Calculated properties

| Crystal | Symmetry | Functional | Result |
|---|---|---|---|
| beta-GaS | P63/mmc | r²SCAN+rVV10 | mean phonon frequency ⟨ω⟩ for Ga atoms 177 cm-1; mean phonon frequency ⟨ω⟩ for S atoms 267 cm-1 |
| Pt5InSi | P4/mmm | r²SCAN | mean phonon frequency ⟨ω⟩ for Pt atoms 110 cm-1; mean phonon frequency ⟨ω⟩ for In atoms 133 cm-1; mean phonon frequency ⟨ω⟩ for Si atoms 333 cm-1 |